{"compound": "YbCoIn5", "space_group": "P4/mmm", "system": "tin on the indium site (SnIn) (12-fold site), substituted fraction x = 1/20", "method": "GGA-PBEsol", "substitutional energy [eV]": -0.24}
{"compound": "half-Heusler ZrNiBi", "system": "iron on the nickel site (FeNi), substituted fraction x = 1/8", "method": "BEEF-vdW", "substitutional energy [eV]": -0.18}